LDA predicts that TiSi3O8 (Cmmm, No. 65) has a calculated electronic band gap of 1.7 eV.